According to rev-vdW-DF2, the reaction NbF5* → NbF4* + F* on Si-terminated NbSi2(10-12) precovered with 6.5 CH3 per nm² (1.53 nm² cell) (remark: this method missed its lab check on clean surfaces' barriers; the surface itself rearranges; the layer rearranges into a higher form than its reference, and a lower one may exist; may include a further rebuilding of the surface; only an estimate, as no saddle converged) has a transition-state energy relative to the gas-phase reactant of 0.61 eV.

At the HSE06 ΔSCF on r2SCAN geometries level, an O atom (neighbours In at 2.05 Å (which has 4 O), Ga at 2.16 Å (5 O), In at 2.19 Å (5 O), In at 2.53 Å (6 O)) in indium gallium oxide (amorphous, 2 In per 1 Ga) (non-defective cell, melt-quench realization 6) (remark: not checked against measurements; a learned potential made the glass) shows an O 1s chemical shift in binding energy, referenced to the average of all O sites in the defect-free film of 0.09 eV.

At the HSE06 on r2SCAN geometries level, interstitial Ir in amorphous AlN (charge: +1, configurational average over supercells) (remark: not checked against measurements; a learned potential made the glass; a lower path may be missing; an electronic state is unsure) shows an overall barrier to travel 10 Å from the most stable position of 3.68 eV.

According to PBEsol on HSE06 geometries, Ti_{Al}–Y_{Al} in 2H-aluminum nitride (charge -1, spin 1, about Cs symmetry, nucleus: Al with 4 N at 1.84 to 1.90 Å, 3.15 Å from the atom with the most spin, mean of 2 alike) has a ²⁷Al CQ of -3.34 MHz and a net spin within the atom's Voronoi cell of 0.011 electrons.

According to ωB97M-V//ωB97X-D3(BJ), the gas-phase ligand exchange In(C2H5)2(CH3) + Zn(C2H5)2 → In(C2H5)3 + Zn(C2H5)(CH3) (remark: not checked against measurements) has an enthalpy change from reactants to products at 298 K of -4.6 kJ/mol, a Gibbs free energy change for the reaction at 100 °C and 1 bar of -3.5 kJ/mol, a Gibbs free energy change for the reaction at 200 °C and 1 bar of -3.1 kJ/mol, a Gibbs free energy change for the reaction at 300 °C and 1 bar of -2.8 kJ/mol and a Gibbs free energy change for the reaction at 400 °C and 1 bar of -2.4 kJ/mol.

At the r2SCAN+rVV10 level, polar Pca2₁ ZrO2 with cation-site fractions of 6.25% Mg and 6.25% Mo (zero stress, one Zr28Mg2Mo2O64 special quasirandom structure (SQS)) shows a CN_eff(Mg) of 6.1, an average bond length of Mg of 2.140 Å, a CN_eff(Zr) of 6.6, an average bond length of Zr of 2.138 Å, a CN_eff(Mo) of 6.0 and an average bond length of Mo of 1.953 Å.

At the HISS level, a Si dangling bond (backed by three Si, a centre of the Pb family) near the interface of HfO2/SiO2/Si(110) (0.6 Å into the Si from interface 4, the lower (110) face of Si against SiO2, total charge 0, reaction: Si• + H2 → Si-H + H) (remark: one path at one site in one model; the released atom ends up bonded, not free; the same calculation in HSE06 missed its lab check) shows a forward reaction barrier of 1.14 eV, a backward barrier of 1.20 eV and an energy of reaction (final minus initial state) of -0.06 eV.

At the HSE06 on r2SCAN geometries level, V-doped 4H-SiC (P6₃mc, 1.3×10²¹ cm⁻³, 2.78% of C sites substituted) (periodic array of neutral dopants, hexagonal site beside 4 Si, at the undoped r2SCAN lattice, site symmetry m, no SOC) (remark: not checked against measurements; another form is close in energy, and other methods may prefer it) shows a calculated mean energy of the lowest minority-spin V d level in the gap (above the valence band edge) of 0.67 eV, a calculated bottom of the lowest minority-spin V d level in the gap (above the valence band edge) of 0.57 eV, a calculated top of the lowest minority-spin V d level in the gap (above the valence band edge) of 0.810 eV, a filling of the lowest minority-spin V d level in the gap of 100 % and a share on V of the lowest minority-spin V d level in the gap of 43 %.

According to ωB97M-V/SMD//B3LYP-D4, the aqueous cleavage of the Si-N bond of SiF3-N(SiH3)2 (a cluster model of silicon nitride) by acetic acid (3 further explicit waters, etchant at 1 mol/L, associative path) (remark: this method missed its lab check) has an electronic energy change on forming the reactant complex from the isolated reactants of -29.1 kJ/mol, an electronic energy ΔE of the first intermediate (an adduct) with the separated reactants as zero of -52.4 kJ/mol, a TS2 electronic energy (H transfer, vs. free reactants) of -51.5 kJ/mol, an electronic energy ΔE of intermediate 2 (adduct) referenced to the free reactants of -58.6 kJ/mol, an E_rel of TS3 (2 H transfers, electronic energy, zero at isolated reactants) of -13.4 kJ/mol and an IM3 adduct electronic energy (vs. free reactants) of -56.2 kJ/mol.

At the RPBE//rev-vdW-DF2 level, the reaction Ir(MeCp)(chd)* → Ir(chd)* + (MeCp)* on Ir(111) precovered with 5.6 CO per nm² (1.61 nm² cell, chd: 1,3-cyclohexadiene) (remark: includes a transfer of charge that depends on the cell, and is probably overstated; DFT didn't follow the whole path; the reactant is unbound in this method, so this means little) shows an activation energy from the adsorbed reactant of 1.66 eV.

According to RPBE//rev-vdW-DF2, Al(N(CH3)2)3 adsorbed on Al/Ni-terminated NiAl(110) precovered with 1.2 iPr-dad per nm² (1.64 nm² cell, iPr-dad: 1,4-diisopropyl-1,4-diazabutadiene) (remark: the same calculation in rev-vdW-DF2 missed its lab check on clean surfaces) has a ΔE_ads (negative for stable adsorption) of 0.96 eV and an adsorption energy penalty vs. the clean surface (positive = weaker binding) of 1.72 eV.

According to HSE06-D3//r2SCAN+rVV10, HBr adsorbed on chlorinated α-Al2O3(0001), with 5.1 terminal Cl and 5.1 bridging OH per nm² (coverage 0.73 per nm², intact) (remark: not checked against measurements) has a binding energy to the surface (negative if bound) of -0.20 eV.